Simulation summary

| formula | symmetry | system | method | remark | result |
|---|---|---|---|---|---|
| Ga2STe2 | Imm2 | (100) surface, 10.3 Å film | HSE06 | - | calculated electronic band gap 2.31 eV |
| tetragonal BaCo$_{2}$P$_{4}$ | I4/mmm | substitutional Cu impurity at the Co site (Cu$_{\mathrm{Co}}$), 1-in-8 replacement | OFR2 | doubtful: it includes the strain energy of another functional's geometry | energy of substitution 0.69 eV |
| monoclinic CaYCuTe$_{3}$ (010) surface | P2$_{1}$/m | slab thickness = 6.3 Å | r2SCAN+rVV10+SOC | - | valence band maximum below the vacuum level 4.29 eV |
| hexagonal ScTe | P6$_{3}$/mmc | substitutional Se impurity at the Te site (Se$_{\mathrm{Te}}$) (site 2 of 2), 1-in-16 replacement | MS0 | - | electronic density of states near the Fermi level (within about 0.4 eV) 0.616 states/eV per atom |